First-principles data

SCAN run on Ge2Au2Te5 (P-3m1) (remark: doubtful: it includes the strain energy of another functional's geometry) finished: E_form = -0.09 eV/atom